DFT results

Q: What does r2SCAN ΔSCF on r2SCAN+rVV10 geometries give for a C atom (in C4H12HfN2; bonded to 3 H and N; one of 4 alike) of the adsorbed product of the step Hf(NMe2)3* → Hf(NMe2)2* + NMe2* (earlier: Hf(NMe2)4 dissociates at its bond to NMe2) on bare monoclinic-phase ZrO₂ (-111) substrate (surface concentration Γ = 0.75 nm⁻²) (remark: its lab check passed, but had no case like this; the product may have lower forms)?
A: The core-level C 1s binding energy (from the vacuum level of the adsorbate-free surface, calibrated to one measured line) is 290.87 eV.

Task: estimate the r2SCAN+rVV10 result for intralayer B interstitial in free-standing monolayer 1T-SnS₂ (remark: depends on the cell's size; a carrier spreads over the cell; not checked against measurements).
Answer: formation energy when neutral (from α-B) 1.13 eV